DFT results

formula, system, theory, remark, result
a-Ga-Zn-O (cation ratio Ga:Zn = 1:5), "O atom (of a hydroxyl; neighbours Ga at 1.90 Å (which has 4 O), Zn at 2.19 Å (4 O), Zn at 2.41 Å (4 O); H at 0.991 Å; 0.99 Å from the defect) at interstitial H (charge +1; as a hydroxyl; nearest metals Zn at 2.4 Å, Ga at 2.5 Å, Zn at 2.6 Å, Zn at 2.6 Å and Zn at 2.8 Å), 1 eV broadening, energy scale calibrated to ZnO's measured peak", LAK with a full core hole on r²SCAN geometries, such values missed their lab check; a learned potential made the glass; includes a lasting rearrangement of the glass, onset of the O K-edge absorption (where the cross-section reaches 0.25 Mb) 533.50 eV; centroid of the O K-edge absorption (over 528 to 548 eV) 539.29 eV; peak energy of the O K-edge absorption (1st of 2 peaks) 537.2 eV; peak energy of the O K-edge absorption (2nd of 2 peaks) 546.3 eV
amorphous In-Zn oxide (In:Zn = 1:5), "O atom (of a hydroxyl; neighbours Zn at 1.97 Å (which has 4 O), Zn at 2.01 Å (4 O), Zn at 2.02 Å (4 O); H at 1.032 Å; 1.03 Å from the defect) at interstitial H (charge +1; as a hydroxyl; nearest metals Zn at 2.3 Å, Zn at 2.3 Å, Zn at 2.6 Å, Zn at 2.6 Å and Zn at 2.7 Å), 1 eV broadening, energy scale calibrated to ZnO's measured peak", r²SCAN with half a core hole, such values missed their lab check; a learned potential made the glass, onset of the O K-edge absorption (where the cross-section reaches 0.25 Mb) 533.69 eV; centroid of the O K-edge absorption (over 528 to 548 eV) 540.49 eV; peak energy of the O K-edge absorption (1st of 2 peaks) 538.7 eV; peak energy of the O K-edge absorption (2nd of 2 peaks) 542.0 eV
amorphous In-Ga-Zn oxide (In:Ga:Zn = 10:1:1), O atom (of those within 4 Å) whose 1s level changes most at an O vacancy (charge +2), LAK with a full core hole on r²SCAN geometries, such values missed their lab check; a learned potential made the glass; some sites aren't minima in HSE06; some sites include a lasting rearrangement of the glass, "onset of the O K-edge absorption (where the cross-section reaches 0.25 Mb, with 1 eV broadening, calibrated to ZnO's measured peak, mean over 33 sites) 531.20 eV; onset of the O K-edge absorption (where the cross-section reaches 0.25 Mb, with 1 eV broadening, calibrated to ZnO's measured peak, lowest of 33 sites) 530.07 eV; onset of the O K-edge absorption (where the cross-section reaches 0.25 Mb, with 1 eV broadening, calibrated to ZnO's measured peak, highest of 33 sites) 532.10 eV; scatter (1σ) of the onset of the O K-edge absorption (over 33 sites) 0.44 eV; onset of the O K-edge absorption (where the cross-section reaches 0.25 Mb, with 1 eV broadening, calibrated to ZnO's measured peak, mean over the 3 sites where it's bonded to 2 In, 1 Ga and 1 Zn) 531.76 eV; onset of the O K-edge absorption (where the cross-section reaches 0.25 Mb, with 1 eV broadening, calibrated to ZnO's measured peak, mean over the 6 sites where it's bonded to 3 In) 530.81 eV"
amorphous Ga-Zn oxide (Ga:Zn = 1:2), "O atom (neighbours Ga at 1.83 Å (which has 4 O), Ga at 1.95 Å (5 O), Zn at 2.14 Å (4 O), Zn at 2.37 Å (5 O); 2.97 Å from the defect) at an O vacancy (charge +2; the missing O was bonded to 2 Ga and 1 Zn; nearest metals Zn at 2.8 Å, Ga at 2.9 Å, Ga at 3.0 Å, Zn at 3.0 Å and Ga at 3.3 Å), 1 eV broadening, energy scale calibrated to ZnO's measured peak", LAK with a full core hole on r²SCAN geometries, such values missed their lab check; a learned potential made the glass; includes a lasting rearrangement of the glass, onset of the O K-edge absorption (where the cross-section reaches 0.25 Mb) 532.24 eV; centroid of the O K-edge absorption (over 528 to 548 eV) 538.46 eV; peak energy of the O K-edge absorption (1st of 2 peaks) 534.6 eV; peak energy of the O K-edge absorption (2nd of 2 peaks) 543.8 eV
amorphous InGaZnO4 (cooled at 3 K/ps), "O atom (neighbours Ga at 1.85 Å (which has 5 O), Zn at 2.15 Å (4 O), In at 2.23 Å (6 O), In at 2.25 Å (5 O); 2.44 Å from the defect) at an O vacancy (charge +2; the missing O was bonded to 2 In and 1 Ga; nearest metals Ga at 2.3 Å, In at 2.5 Å, Zn at 2.6 Å, In at 2.9 Å and Zn at 3.2 Å), 1 eV broadening, energy scale calibrated to ZnO's measured peak", LAK with a full core hole on r²SCAN geometries, such values missed their lab check; a learned potential made the glass; includes a lasting rearrangement of the glass, onset of the O K-edge absorption (where the cross-section reaches 0.25 Mb) 531.83 eV; centroid of the O K-edge absorption (over 528 to 548 eV) 538.47 eV; peak energy of the O K-edge absorption (1st of 3 peaks) 533.6 eV; peak energy of the O K-edge absorption (2nd of 3 peaks) 538.2 eV; peak energy of the O K-edge absorption (3rd of 3 peaks) 543.8 eV
"amorphous multicomponent oxide with In, Ga and Zn cations in a mole ratio of 2:3:1", "O atom (neighbours Ga at 1.98 Å (which has 5 O), Zn at 2.04 Å (4 O), In at 2.09 Å (5 O), In at 2.21 Å (6 O)), defect-free, quenched sample 8, 1 eV broadening, energy scale calibrated to ZnO's measured peak", r²SCAN with half a core hole, such values missed their lab check; a learned potential made the glass, onset of the O K-edge absorption (where the cross-section reaches 0.25 Mb) 531.37 eV; centroid of the O K-edge absorption (over 528 to 548 eV) 539.25 eV; peak energy of the O K-edge absorption (1st of 2 peaks) 534.5 eV; peak energy of the O K-edge absorption (2nd of 2 peaks) 540.3 eV
"amorphous multicomponent oxide with In, Ga and Zn cations in a mole ratio of 2:1:3", "O atom (neighbours Zn at 2.02 Å (which has 5 O), In at 2.10 Å (5 O), In at 2.23 Å (6 O)), defect-free, quenched sample 4, 1 eV broadening, energy scale calibrated to ZnO's measured peak", r²SCAN with half a core hole, such values missed their lab check; a learned potential made the glass, onset of the O K-edge absorption (where the cross-section reaches 0.25 Mb) 530.86 eV; centroid of the O K-edge absorption (over 528 to 548 eV) 538.12 eV; peak energy of the O K-edge absorption (1st of 4 peaks) 532.7 eV; peak energy of the O K-edge absorption (2nd of 4 peaks) 536.5 eV; peak energy of the O K-edge absorption (3rd of 4 peaks) 538.6 eV; peak energy of the O K-edge absorption (4th of 4 peaks) 546.8 eV
a-Ga-Zn-O (cation ratio Ga:Zn = 1:1), "O atom (neighbours Ga at 1.83 Å (which has 4 O), Zn at 1.94 Å (4 O), Zn at 2.01 Å (5 O); 1.5 Å from the defect) at an O vacancy (charge +2; the missing O was bonded to 4 Zn; nearest metals Zn at 1.8 Å, Zn at 2.1 Å, Zn at 2.4 Å, Zn at 2.5 Å and Ga at 3.0 Å), 1 eV broadening, energy scale calibrated to ZnO's measured peak", r²SCAN with half a core hole, such values missed their lab check; a learned potential made the glass, onset of the O K-edge absorption (where the cross-section reaches 0.25 Mb) 531.69 eV; centroid of the O K-edge absorption (over 528 to 548 eV) 538.98 eV; peak energy of the O K-edge absorption (1st of 4 peaks) 534.9 eV; peak energy of the O K-edge absorption (2nd of 4 peaks) 537.1 eV; peak energy of the O K-edge absorption (3rd of 4 peaks) 542.6 eV; peak energy of the O K-edge absorption (4th of 4 peaks) 545.5 eV
"amorphous multicomponent oxide with In, Ga and Zn cations in a mole ratio of 3:2:1", "O atom (neighbours Ga at 1.96 Å (which has 5 O), In at 2.02 Å (5 O), In at 2.09 Å (6 O)), defect-free, quenched sample 1, 1 eV broadening, energy scale calibrated to ZnO's measured peak", r²SCAN with half a core hole, such values missed their lab check; a learned potential made the glass, onset of the O K-edge absorption (where the cross-section reaches 0.25 Mb) 531.48 eV; centroid of the O K-edge absorption (over 528 to 548 eV) 538.88 eV; peak energy of the O K-edge absorption (1st of 3 peaks) 533.4 eV; peak energy of the O K-edge absorption (2nd of 3 peaks) 534.9 eV; peak energy of the O K-edge absorption (3rd of 3 peaks) 538.9 eV
a-Ga-Zn-O (cation ratio Ga:Zn = 2:1), "O atom (neighbours Ga at 1.84 Å (which has 4 O), Ga at 1.84 Å (4 O), Zn at 2.05 Å (4 O); 2.13 Å from the defect) at an O vacancy (charge +2; the missing O was bonded to 1 Ga and 2 Zn; nearest metals Ga at 1.9 Å, Zn at 2.9 Å, Ga at 2.9 Å, Zn at 3.0 Å and Zn at 3.1 Å), 1 eV broadening, energy scale calibrated to ZnO's measured peak", LAK with a full core hole on r²SCAN geometries, such values missed their lab check; a learned potential made the glass, onset of the O K-edge absorption (where the cross-section reaches 0.25 Mb) 532.37 eV; centroid of the O K-edge absorption (over 528 to 548 eV) 538.82 eV; peak energy of the O K-edge absorption (1st of 4 peaks) 533.8 eV; peak energy of the O K-edge absorption (2nd of 4 peaks) 536.6 eV; peak energy of the O K-edge absorption (3rd of 4 peaks) 540.4 eV; peak energy of the O K-edge absorption (4th of 4 peaks) 545.3 eV
a-In-Zn-O (cation ratio In:Zn = 5:1), "O atom (neighbours In at 2.17 Å (which has 5 O), In at 2.19 Å (6 O), In at 2.26 Å (5 O), In at 2.28 Å (5 O)), defect-free, quenched sample 1, 1 eV broadening, energy scale calibrated to ZnO's measured peak", r²SCAN with half a core hole, such values missed their lab check; a learned potential made the glass, onset of the O K-edge absorption (where the cross-section reaches 0.25 Mb) 531.15 eV; centroid of the O K-edge absorption (over 528 to 548 eV) 538.22 eV; peak energy of the O K-edge absorption (1st of 3 peaks) 533.0 eV; peak energy of the O K-edge absorption (2nd of 3 peaks) 536.7 eV; peak energy of the O K-edge absorption (3rd of 3 peaks) 539.7 eV
"amorphous multicomponent oxide with In, Ga and Zn cations in a mole ratio of 2:2:1", "O atom (of a hydroxyl; neighbours Ga at 1.97 Å (which has 5 O), Ga at 1.99 Å (5 O), Zn at 2.37 Å (5 O); H at 0.990 Å; 0.99 Å from the defect) at interstitial H (charge +1; as a hydroxyl; nearest metals Ga at 2.3 Å, Ga at 2.5 Å, Ga at 2.5 Å, In at 2.6 Å and Zn at 3.0 Å), 1 eV broadening, energy scale calibrated to ZnO's measured peak", r²SCAN with half a core hole, such values missed their lab check; a learned potential made the glass, onset of the O K-edge absorption (where the cross-section reaches 0.25 Mb) 534.33 eV; centroid of the O K-edge absorption (over 528 to 548 eV) 540.69 eV; peak energy of the O K-edge absorption (1st of 4 peaks) 536.7 eV; peak energy of the O K-edge absorption (2nd of 4 peaks) 540.1 eV; peak energy of the O K-edge absorption (3rd of 4 peaks) 543.0 eV; peak energy of the O K-edge absorption (4th of 4 peaks) 546.1 eV
a-In-Ga-O (cation ratio In:Ga = 1:1), "O atom (neighbours In at 2.08 Å (which has 5 O), In at 2.10 Å (6 O), In at 2.13 Å (5 O); 2.38 Å from the defect) at an O vacancy (charge +2; the missing O was bonded to 3 In and 1 Ga; nearest metals In at 2.1 Å, Ga at 2.2 Å, In at 2.3 Å, In at 2.6 Å and Ga at 3.4 Å), 1 eV broadening, energy scale calibrated to ZnO's measured peak", r²SCAN with a full core hole, such values missed their lab check; a learned potential made the glass, onset of the O K-edge absorption (where the cross-section reaches 0.25 Mb) 531.22 eV; centroid of the O K-edge absorption (over 528 to 548 eV) 538.85 eV; peak energy of the O K-edge absorption (1st of 3 peaks) 532.7 eV; peak energy of the O K-edge absorption (2nd of 3 peaks) 539.6 eV; peak energy of the O K-edge absorption (3rd of 3 peaks) 546.1 eV
a-In-Zn-O (cation ratio In:Zn = 1:3), "mean spectrum of 56 random O atoms, defect-free, 1 eV broadening, energy scale calibrated to ZnO's measured peak", LAK with a full core hole on r²SCAN geometries, such values missed their lab check; a learned potential made the glass, onset of the O K-edge absorption (where the cross-section reaches 0.25 Mb) 531.77 eV; centroid of the O K-edge absorption (over 528 to 548 eV) 538.44 eV; peak energy of the O K-edge absorption (the only peak) 534.3 eV
amorphous Ga2O3, "O atom (neighbours Ga at 1.83 Å (which has 4 O), Ga at 1.85 Å (4 O), Ga at 1.86 Å (5 O); 2.79 Å from the defect) at an O vacancy (charge +2; the missing O was bonded to 2 Ga; nearest metals Ga at 2.5 Å, Ga at 2.9 Å, Ga at 3.2 Å, Ga at 3.4 Å and Ga at 3.6 Å), 1 eV broadening, energy scale calibrated to ZnO's measured peak", LAK with a full core hole on r²SCAN geometries, such values missed their lab check; a learned potential made the glass; includes a lasting rearrangement of the glass, onset of the O K-edge absorption (where the cross-section reaches 0.25 Mb) 533.39 eV; centroid of the O K-edge absorption (over 528 to 548 eV) 538.93 eV; peak energy of the O K-edge absorption (1st of 3 peaks) 534.9 eV; peak energy of the O K-edge absorption (2nd of 3 peaks) 537.3 eV; peak energy of the O K-edge absorption (3rd of 3 peaks) 541.3 eV
amorphous In-Ga oxide (In:Ga = 2:1), "O atom (neighbours In at 2.07 Å (which has 5 O), In at 2.11 Å (7 O), In at 2.27 Å (7 O), In at 2.42 Å (6 O)), defect-free, quenched sample 5, 1 eV broadening, energy scale calibrated to ZnO's measured peak", LAK with a full core hole on r²SCAN geometries, such values missed their lab check; a learned potential made the glass, onset of the O K-edge absorption (where the cross-section reaches 0.25 Mb) 531.18 eV; centroid of the O K-edge absorption (over 528 to 548 eV) 538.58 eV; peak energy of the O K-edge absorption (1st of 4 peaks) 533.1 eV; peak energy of the O K-edge absorption (2nd of 4 peaks) 536.6 eV; peak energy of the O K-edge absorption (3rd of 4 peaks) 538.5 eV; peak energy of the O K-edge absorption (4th of 4 peaks) 544.5 eV
a-In-Ga-O (cation ratio In:Ga = 1:2), "O atom (neighbours Ga at 1.90 Å (which has 4 O), Ga at 2.02 Å (6 O), In at 2.08 Å (5 O), In at 2.49 Å (6 O)), defect-free, quenched sample 6, 1 eV broadening, energy scale calibrated to ZnO's measured peak", r²SCAN with half a core hole, such values missed their lab check; a learned potential made the glass, onset of the O K-edge absorption (where the cross-section reaches 0.25 Mb) 532.36 eV; centroid of the O K-edge absorption (over 528 to 548 eV) 539.02 eV; peak energy of the O K-edge absorption (1st of 3 peaks) 534.6 eV; peak energy of the O K-edge absorption (2nd of 3 peaks) 536.3 eV; peak energy of the O K-edge absorption (3rd of 3 peaks) 538.8 eV
amorphous Ga-Zn oxide (Ga:Zn = 5:1), "O atom (neighbours Ga at 1.85 Å (which has 4 O), Ga at 1.92 Å (4 O), Ga at 1.97 Å (4 O); 1.42 Å from the defect) at an O vacancy (charge +2; the missing O was bonded to 3 Ga; nearest metals Ga at 2.0 Å, Ga at 2.2 Å, Ga at 2.2 Å, Ga at 3.1 Å and Ga at 3.6 Å), 1 eV broadening, energy scale calibrated to ZnO's measured peak", r²SCAN with half a core hole, such values missed their lab check; a learned potential made the glass, onset of the O K-edge absorption (where the cross-section reaches 0.25 Mb) 532.87 eV; centroid of the O K-edge absorption (over 528 to 548 eV) 539.24 eV; peak energy of the O K-edge absorption (1st of 3 peaks) 536.0 eV; peak energy of the O K-edge absorption (2nd of 3 peaks) 539.0 eV; peak energy of the O K-edge absorption (3rd of 3 peaks) 541.0 eV
a-In-Zn-O (cation ratio In:Zn = 1:2), "O atom (neighbours Zn at 1.97 Å (which has 4 O), Zn at 1.98 Å (4 O), Zn at 2.00 Å (4 O), Zn at 2.02 Å (4 O)), defect-free, quenched sample 1, 1 eV broadening, energy scale calibrated to ZnO's measured peak", LAK with a full core hole on r²SCAN geometries, such values missed their lab check; a learned potential made the glass, onset of the O K-edge absorption (where the cross-section reaches 0.25 Mb) 532.21 eV; centroid of the O K-edge absorption (over 528 to 548 eV) 538.19 eV; peak energy of the O K-edge absorption (1st of 2 peaks) 534.2 eV; peak energy of the O K-edge absorption (2nd of 2 peaks) 536.8 eV
"amorphous multicomponent oxide with In, Ga and Zn cations in a mole ratio of 4:1:1", "O atom (neighbours Ga at 1.86 Å (which has 4 O), Zn at 2.02 Å (4 O), In at 2.24 Å (5 O), In at 2.43 Å (6 O); 2.14 Å from the defect) at an O vacancy (charge +2; the missing O was bonded to 2 In and 1 Ga; nearest metals In at 2.0 Å, Ga at 2.1 Å, In at 2.7 Å, Zn at 3.1 Å and Ga at 3.1 Å), 1 eV broadening, energy scale calibrated to ZnO's measured peak", LAK with a full core hole on r²SCAN geometries, such values missed their lab check; a learned potential made the glass, onset of the O K-edge absorption (where the cross-section reaches 0.25 Mb) 531.68 eV; centroid of the O K-edge absorption (over 528 to 548 eV) 538.34 eV; peak energy of the O K-edge absorption (1st of 4 peaks) 534.0 eV; peak energy of the O K-edge absorption (2nd of 4 peaks) 535.4 eV; peak energy of the O K-edge absorption (3rd of 4 peaks) 538.1 eV; peak energy of the O K-edge absorption (4th of 4 peaks) 546.9 eV
amorphous In-Ga-Zn oxide (In:Ga:Zn = 1:2:1), "O atom (neighbours Ga at 1.84 Å (which has 4 O), In at 2.02 Å (4 O), In at 2.32 Å (6 O)), defect-free, quenched sample 6, 1 eV broadening, energy scale calibrated to ZnO's measured peak", r²SCAN with a full core hole, such values missed their lab check; a learned potential made the glass, onset of the O K-edge absorption (where the cross-section reaches 0.25 Mb) 531.56 eV; centroid of the O K-edge absorption (over 528 to 548 eV) 538.52 eV; peak energy of the O K-edge absorption (1st of 5 peaks) 533.0 eV; peak energy of the O K-edge absorption (2nd of 5 peaks) 535.7 eV; peak energy of the O K-edge absorption (3rd of 5 peaks) 537.5 eV; peak energy of the O K-edge absorption (4th of 5 peaks) 541.0 eV
"amorphous multicomponent oxide with In, Ga and Zn cations in a mole ratio of 3:1:2", "O atom (neighbours Ga at 1.82 Å (which has 4 O), Zn at 1.91 Å (4 O), In at 2.13 Å (6 O)), defect-free, quenched sample 7, 1 eV broadening, energy scale calibrated to ZnO's measured peak", r²SCAN with a full core hole, such values missed their lab check; a learned potential made the glass, onset of the O K-edge absorption (where the cross-section reaches 0.25 Mb) 532.18 eV; centroid of the O K-edge absorption (over 528 to 548 eV) 538.42 eV; peak energy of the O K-edge absorption (1st of 2 peaks) 534.5 eV; peak energy of the O K-edge absorption (2nd of 2 peaks) 536.8 eV
amorphous In-Ga oxide (In:Ga = 1:5), "O atom (of a hydroxyl; neighbours Ga at 1.91 Å (which has 4 O), Ga at 1.95 Å (5 O); H at 0.992 Å; 0.99 Å from the defect) at interstitial H (charge +1; as a hydroxyl; nearest metals Ga at 2.3 Å, Ga at 2.5 Å, Ga at 2.6 Å, Ga at 2.7 Å and Ga at 2.9 Å), 1 eV broadening, energy scale calibrated to ZnO's measured peak", LAK with a full core hole on r²SCAN geometries, such values missed their lab check; a learned potential made the glass, onset of the O K-edge absorption (where the cross-section reaches 0.25 Mb) 534.28 eV; centroid of the O K-edge absorption (over 528 to 548 eV) 539.88 eV; peak energy of the O K-edge absorption (1st of 3 peaks) 535.8 eV; peak energy of the O K-edge absorption (2nd of 3 peaks) 538.3 eV; peak energy of the O K-edge absorption (3rd of 3 peaks) 541.4 eV
a-In-Zn-O (cation ratio In:Zn = 2:1), "O atom (neighbours Zn at 1.97 Å (which has 4 O), Zn at 1.97 Å (4 O), In at 2.17 Å (6 O), In at 2.30 Å (6 O)), defect-free, quenched sample 2, 1 eV broadening, energy scale calibrated to ZnO's measured peak", r²SCAN with a full core hole, such values missed their lab check; a learned potential made the glass, onset of the O K-edge absorption (where the cross-section reaches 0.25 Mb) 531.92 eV; centroid of the O K-edge absorption (over 528 to 548 eV) 538.44 eV; peak energy of the O K-edge absorption (1st of 3 peaks) 534.0 eV; peak energy of the O K-edge absorption (2nd of 3 peaks) 538.2 eV; peak energy of the O K-edge absorption (3rd of 3 peaks) 545.1 eV